amorphous InGaZnO_x (In/Ga/Zn molar ratio 1/4/1), Ga atom (bonded to 4 O; 2.33 Å from the defect) at an O vacancy holding two H (charge +2; as one H on metal and a hydroxyl; the missing O was bonded to 2 Ga and 1 Zn; nearest metals Ga at 1.9 Å, Ga at 2.2 Å, Zn at 2.6 Å, Ga at 3.0 Å and Ga at 3.6 Å); LAK on r2SCAN geometries (remark: such values missed their lab check; a learned potential made the glass; the sign means little, as η is near 1); quadrupole interaction constant C_Q of the ⁷¹Ga nucleus: 21.3 MHz
w-indium nitride, La incorporated on the In sublattice, neutral defects, 1 × 10²⁰ cm⁻³, directionally averaged; PBEsol (partly with r2SCAN force constants) + T-matrix and Boltzmann transport (remark: the same calculation in r2SCAN missed its lab check; the host's gap nearly or wholly closes in this functional); decrease in the lattice contribution to the thermal conductivity at room temperature: 42 %; 1/κ_defective − 1/κ_pristine at room temperature: 6.5 m K/kW
baddeleyite (zirconia), defect pair of La incorporated on the Zr sublattice and N incorporated on the O sublattice, charge -1, spin 1/2, on the O site with 4 Zr at a mean 2.21 Å, about C1 symmetry, nucleus: O with 4 Zr at 2.12 to 2.36 Å, 2.6 Å from the atom with the most spin; r2SCAN on HSE06 geometries (remark: this charge is never the stable one); ¹⁷O C_Q: -0.90 MHz; integrated spin magnetization in the atom's Voronoi volume: 0.036 electrons
amorphous In-Zn-O with In:Zn = 5:1, O atom (bonded to 4 In; 3.29 Å from the defect) at interstitial H (charge -1; as a hydroxyl; nearest metals In at 2.5 Å, In at 2.5 Å, In at 2.6 Å, In at 2.9 Å and In at 2.9 Å); LAK on r2SCAN geometries (remark: such values missed their lab check; a learned potential made the glass; the structure isn't a minimum in HSE06; it may ionize in a larger cell; metals trap two of the electrons, and in HSE06 such forms are almost never as stable as charge +1; includes a lasting rearrangement of the glass); oxygen-17 quadrupolar coupling C_Q: 1.24 MHz
the reaction Al(CH3CH(CH2)CH3)(EtCp)* → Al(EtCp)* + CH3CH(CH2)CH3* on Al/Ru-terminated RuAl(110); rev-vdW-DF2 (remark: this method missed its lab check; an adsorbate's ring lies on the surface, and has nearly left its metal); intrinsic activation energy of the surface step, from the adsorbed reactant: 0.57 eV
regular Sn-Al bond with added 2 H near the interface of amorphous Al2O3 on SnO(001), within SnO, 0.7 Å from interface no. 1; r2SCAN+rVV10 (remark: one site in one model; the passivant doesn't stay bonded at the defect; the defect moves or rebonds away from this site; not checked against measurements); binding energy (positive if bound) relative to 2 separate atoms of interstitial H 5.3 Å into the SnO (Fermi level at the VBM of SnO): 2.42 eV; binding energy (positive if bound) relative to 2 separate atoms of interstitial H 5.3 Å into the SnO (Fermi level at mid-gap of SnO): 2.42 eV; binding energy (positive if bound) relative to 2 separate atoms of interstitial H 5.3 Å into the SnO (Fermi level at the CBM of SnO): 2.42 eV
bilayer of boron phosphide on WSSe (S-W-Se from the bottom) midway between AbA Ba and AbA Cb stacking, atomic planes listed from the bottom, A/B/C for anions, layers strained to share one in-plane unit cell; r2SCAN+rVV10 (remark: not checked against measurements); relative stacking energy (reference: AbA Ba): -3.39 meV per unit cell; vertical separation between the closest atomic planes of neighboring layers: 3.621 Å; electrostatic potential jump from the vacuum below to the vacuum above: 797.4 mV
Ag at the Mo/SiO2 coincidence phase boundary, (110) plane of Mo against the O-terminated (0001) plane of α-quartz SiO2, 1 solute per 1.19 nm², 17:6 surface unit cell match, twist angle 4.7°, SiO2 strain -0.9% and -4.3%; PBEsol (remark: the same calculation in r2SCAN missed its lab check; an idealized interface, with no sites tried inside the SiO2; the partner has distorted; the conductor would break within itself first; the fracture surfaces are metastable; the bare oxygen-rich face may have a lower form); change in ideal work of separation per segregant atom, Rice-Wang thermodynamic model, segregant on the Mo fracture surface (negative if embrittling): -1.40 eV
h-boron nitride, interstitial H atom, M_tot = 1 μ_B at q = 0, M_tot = 0 μ_B at q = -1; HISS (remark: one charge is never the lowest (negative U); this method missed its lab check); acceptor ionization energy (0/−): 2.85 eV; (0/−) charge transition level below the CBM: 3.41 eV
hydroxylated α-Al2O3(0001) surface with 15.3 bridging OH groups per nm², band of the symmetric Si-Cl stretch of Cl bonded to Si (mixed with the motion of the slab's own bonds; skeletal bend at Al bonded to six O; one mode per cell) at the reacting site after the step O-H* + Si(nPr)Cl3 → O-Si(nPr)Cl2* + HCl, slab model with a cell area of 1.4 nm²; PBEsol (remark: not checked against measurements; the product may have lower forms; less sure, as it couples to atoms that were held); out-of-plane IR intensity per cell: 0.0 km/mol
WCl5·THF(g) → WCl4·THF(g) + Cl(g), thf: tetrahydrofuran; B2GP-PLYP-D3(BJ)//ωB97X-D3(BJ) (remark: not checked against measurements); ΔE_diss(0 K): 2.92 eV
Ir (iridium) (Fm-3m, No. 225), randomly distributed substitutional Ag on Ir sites, defect-to-lattice-site ratio 12.0:100; r2SCAN on PBEsol geometries; approximate percentage of the projected density of states at E_F on Ir atoms: 95 %; approximate percentage of the projected density of states at E_F on Ag atoms: 5 %
α-quartz SiO2(0001) with 9.7 geminal silanols per nm², after adding 5.6 HF per nm², one impact of a neutral 50 eV Ar atom, incident along the normal, aimed at a point 0.1 Å from the highest Si atom, on a line that passes 0.63 Å from O 3.1 Å above the top and 0.63 Å from H 2.6 Å above the top, slab at 0 K, at the moment of the greatest force on the projectile; PBEsol on r2SCAN geometries (remark: not checked against measurements; one trajectory, not a mean); potential energy relative to the slab at rest and the projectile at infinity: 12.38 eV
H/Si(110) (H-capped everywhere but the reacting site), band of the Si-H stretch of SiH bonded to three Si (the higher in wavenumber of 2 such; one mode per cell) at the reacting site after the step H2O(g) → OH* + H* (at two bonded surface atoms (bare Si and bare Si)), slab model with a cell area of 1.3 nm²; PBEsol (remark: the product may have lower forms); mean bond length ⟨r⟩ of the stretching bonds: 1.509 Å
gas-phase proton-transfer reaction B(CH3)3 + CH3CH2OH → B(CH3)2(OCH2CH3) + CH4; transition-state theory with Eckart tunneling on ωB97M-V//ωB97X-D3(BJ) (remark: this method missed its lab check on rates); log10(k_∞/cm³ molecule⁻¹ s⁻¹) at 100 °C: -26.1; log10(k_∞/cm³ molecule⁻¹ s⁻¹) at 200 °C: -23.8; log10(k_∞/cm³ molecule⁻¹ s⁻¹) at 300 °C: -22.3; log10(k_∞/cm³ molecule⁻¹ s⁻¹) at 400 °C: -21.1
clean AlN(10-10), surface N atom (bonded to 4 Al; 0.1 Å below the adsorbate-free surface's top heavy atom) beside the adsorbed product of the step TiCl4 → TiCl3* + Cl*, areal coverage of 1.08 per square nanometer; r2SCAN on r2SCAN+rVV10 geometries (remark: the product may have lower forms); ground-state partial charge on N from Bader analysis: -2.38 e; final-state partial charge on N from Bader analysis, including the charge of the core hole: -1.75 e
gaseous Ag2(thd)2(PEt3)2, from the crystal with space group P-1, 2 formula units per primitive cell; rev-vdW-DF2; harmonic wavenumber of the lowest-frequency vibrational mode: 6 cm-1
Ag/ML-MoS2 (single adatom) at 3% biaxial tension; r2SCAN+rVV10 (remark: this method missed its lab check on metal adatoms); energy change on adsorbing an isolated atom on the surface (negative if bound): -0.931 eV
molecular O2 at an interstitial site in a-In-Zn-O (In:Zn atomic ratio 2:1); HSE06 (remark: a learned potential made the glass; not checked against measurements, and a related check on crystals missed); SD of ε(0/-1) over sites next to voids: 0.27 eV
amorphous In-Zn-O with In:Zn = 1:1, O atom (bonded to 2 In and 1 Zn; 3.17 Å from the defect) at interstitial H (charge +1; as a hydroxyl; nearest metals In at 2.6 Å, In at 2.7 Å, In at 2.8 Å, Zn at 3.0 Å and In at 3.1 Å); LAK on r2SCAN geometries (remark: such values missed their lab check; a learned potential made the glass); oxygen-17 quadrupolar coupling C_Q: 2.26 MHz
wurtzite zinc oxide (P63mc, No. 186), Mo incorporated on the Zn sublattice, charge +2, spin 1, about C3v symmetry, nucleus: O with 1 Mo at 1.91 Å and 3 Zn at 2.05 to 2.13 Å, 1.91 Å from the atom with the most spin, mean of 3 alike; HSE06; ¹⁷O hyperfine coupling (A_xx + A_yy + A_zz)/3: 0.33 MHz; uniaxial hyperfine constant b of the oxygen-17 nucleus (A∥ = a + 2b): -5.45 MHz; ¹⁷O C_Q: 2.64 MHz; nuclear quadrupole coupling asymmetry η: 0.06; integrated spin magnetization in the atom's Voronoi volume: 0.063 electrons; spin-up minus spin-down p occupation in the atom's PAW sphere: 0.019 electrons
bilayer of GaSe-type Ga2SSe (S-Ga-Ga-Se from the bottom) with its upper layer shifted 1/6 of the cell's long diagonal from AbbA AbbA stacking, sites lettered from the bottom, anions in capitals, AbbA BccB is at 1/3; r2SCAN+rVV10 (remark: not checked against measurements); total energy relative to the AbbA BccB-stacked bilayer: 40.95 meV per unit cell; vertical separation between the closest atomic planes of neighboring layers: 3.616 Å; electrostatic potential jump from the vacuum below to the vacuum above: 440.5 mV
monoclinic hafnium oxide (P21/c, No. 14), defect pair of Lu incorporated on the Hf sublattice and Zr incorporated on the Hf sublattice, charge 0, spin 1/2, about C1 symmetry, nucleus: Zr with 7 O at 2.01 to 2.27 Å, part of the defect, 3.8 Å from the atom with the most spin; HSE06 (remark: the isotropic part lacks core polarization); ⁹¹Zr dipolar hyperfine term T (A∥ = a_iso + 2T): -0.08 MHz
six-coordinated surface site of ScF3(100), ligand transfer F* + SiCl2(CH3)2 → Cl* + SiFCl(CH3)2, which hands Cl to a top Sc atom (originally bonded to 6 F), in-plane supercell area: 1.62 nm2; HSE06-D3(BJ)//r2SCAN+rVV10 (remark: not checked against measurements; other bonds change too); ΔE from the most strongly bound state found to the isolated products: 1.30 eV